Calculated properties

Task: estimate the HSE06 trap levels in a Markov noise model with charge-sheet steps result for the F–Y pair (3-fold coordinated F) in 2-nm-thick HfO<sub>2</sub> on top of 1.15-nm-thick SiO<sub>2</sub> with a dipole potential step of +0.2 V.
Answer: log10 of the telegraph noise in µV 1.94